Simulation summary

compound, system, theory, remark, result
a-In-Ga-O (cation ratio In:Ga = 1:5), "Ga atom (bonded to 5 O at 1.88 to 2.30 Å), defect-free, melt-quenched sample 4", HSE06 on r²SCAN geometries, such values missed their lab check; a learned potential made the glass, ⁷¹Ga QCC (C_Q) -23.0 MHz
a-Ga-Zn-O (cation ratio Ga:Zn = 5:1), "Ga atom (neighbours O at 1.83, 1.83, 1.87 and 1.90 Å; nearest metal Ga at 2.89 Å; 3.46 Å from the defect) at interstitial H (charge +1; as a hydroxyl; nearest metals Ga at 2.3 Å, Ga at 2.4 Å, Ga at 2.6 Å, Zn at 2.6 Å and Ga at 3.1 Å)", HSE06 on r²SCAN geometries, such values missed their lab check; a learned potential made the glass, ⁷¹Ga QCC (C_Q) 24.9 MHz; η (EFG) 0.54